{"formula": "B2 VRu", "sg": "Pm-3m", "xc": "r2SCAN", "modulus of rigidity (G) [GPa]": 100, "Young's modulus [GPa]": 264}
{"formula": "Mg4V4B6O5", "sg": "#166", "xc": "PBE", "modulus of rigidity (G) [GPa]": 134, "Young's modulus [GPa]": 330}